Simulation summary

K4In3GaS8 (space group P1) by DFT-HSE06 (remark: doubtful: it includes the strain energy of another functional's geometry) -> ΔH_mix relative to KInS2 (Pna21) and KGaS2 (Pna21) 1.344 meV/atom